compound; symmetry; system; theory; remark; result; experiment
Ba3In2O5Te; P4/mmm; CB electrons; r2SCAN + SOC; The undoped crystal's own electrons and holes change the coefficient by 10 μV/K or more up to 10¹⁹ per cm³ at 300 K, up to 10¹⁹ at 600 K and up to 10¹⁹ at 900 K, and the second set's often at heavier doping and lower temperature too. Those values hang on the gap, and on giving electrons and holes the same relaxation time. r2SCAN usually makes a gap too narrow. HSE06 gives these bands a gap of 0.42 eV; "Seebeck coefficient at 300 K (doping 1e+18 per cm³) -74 μV/K; Seebeck coefficient at 300 K (doping 1e+19 per cm³) -106 μV/K; Seebeck coefficient at 300 K (doping 1e+20 per cm³) -34 μV/K"; -
fcc Co; -; -; DFT-r2SCAN; -; "highest phonon frequency 290 cm-1; mean phonon frequency 210 cm-1; Debye temperature of the mean phonon frequency 402 K; widest phonon gap 0 cm-1; zero point energy 39.0 meV/atom; isochoric specific heat at 298 K 0.387 J/(g K)"; Debye temperature 410 K (cubic)
chernovite (YAsO4); -; p-type carriers; r2SCAN + SOC; -; "Seebeck coefficient at 600 K (doping 1e+18 per cm³) 832 μV/K; Seebeck coefficient at 600 K (doping 1e+19 per cm³) 634 μV/K; Seebeck coefficient at 600 K (doping 1e+20 per cm³) 436 μV/K; Seebeck coefficient at 600 K (doping 1e+21 per cm³) 246 μV/K"; -
PdPtTeO6; P-31c; at 300 kelvin; DFT-r2SCAN; -; "lattice thermal conductivity 16 W/(m K); isotopically pure lattice thermal conductivity 17 W/(m K); lattice thermal conductivity in 100 nm grains 8.5 W/(m K); lattice thermal diffusivity 6.4 mm²/s; isochoric heat capacity 2.57 MJ/(m³ K); heat capacity weighted anharmonic linewidth percent of frequency 0.71"; -